First-principles data

According to r2SCAN+rVV10, the (11-20) face of mercury fluoride (HgF2) (space group P6_3mc) (remark: a learned potential puts a cut that couldn't be used 0.15 J/m² lower) has an ionisation potential from a semi-local functional of 7.27 eV and a semilocal EA of 6.12 eV.